- SnSi3O8 (P1): MACE-MPA-0 (machine-learned potential) softest optical mode frequency at q = 0 (negative if unstable) 62.49 1/cm